DFT results

tetragonal GeSiC in I41md
functional: r²SCAN
a: 3.397 Å
c lattice constant: 14.65 Å
D_calc: 4.427 g/cm³
mean nearest-neighbour distance: 1.986 Å
shortest interatomic distance d_min: 1.956 Å

tetragonal Zr2AuZn in P4/mmm
functional: r²SCAN
a: 3.132 Å
c lattice constant: 7.747 Å

tetragonal ScHf2Ga9 in P4/mmm
functional: r²SCAN
a: 4.073 Å
c lattice constant: 12.15 Å

rhombohedral Ti5In2N3 in R-3m, Bi_In defect, 1 in 8
functional: r²SCAN
a: 3.067 Å
c lattice constant: 49.29 Å
avg. dopant–NN distance (12 neighbors): 3.022 Å
relative change in mean atomic volume: 0.456 %